Computed values

[SOGGA11] intermetallic Ti8Ir (I4/mmm, no. 139), at 12 gigapascals: theoretical band gap = 0.00 eV
[DFT-r2SCAN] intermetallic Zr6FeGaSn (P-6, no. 174): theoretical band gap = 0.00 eV
[TM] intermetallic BaPt3Cu2 (P6/mmm, no. 191): theoretical band gap = 0.00 eV
[evGW0@r2SCAN] stannite-type Cu2ZnSiTe4, (110) biaxial strain, ε = +1.5%: theoretical band gap = 0.66 eV; vs expt.: unstrained Cu2ZnSiTe4 (stannite, I-42m): band gap = 1.47 eV (300 K, direct)
[DFT-HSE06] cadmium magnesium zinc sulfide (CdMg2ZnS4) (P3m1, no. 156), ordering with P3m1 symmetry, 40% of pairs unlike: theoretical band gap = 3.08 eV
[DFT-HSE06] VCrC (P-31m): theoretical band gap = 0.00 eV
[DFT-HSE06] Ga6InN2As5 (Cm, no. 8): theoretical band gap = 0.42 eV
[DFT-HSE06] Zn3Hg2STe4 (R3m, no. 160), at the lattice parameters of Cd3Hg2STe4: theoretical band gap = 0.41 eV
[BLYP] La2Pd2Sn (P4/mbm), on the lattice of U2Pd2Sn: theoretical band gap = 0.00 eV
[DFT-HSE06] NbSnPt2S8 (P2/m): theoretical band gap = 0.00 eV
[DFT-HSE06] intermetallic Ba5AgZn4 (P4/mmm, no. 123): theoretical band gap = 0.00 eV
[DFT-HSE06] cadmium telluride (CdTe) (P42/mnm, no. 136), shear strain of +1.12% between the [001] and [110] directions: theoretical band gap = 1.62 eV; vs expt.: unstrained CdTe (F-43m): band gap = 1.56 eV (bulk)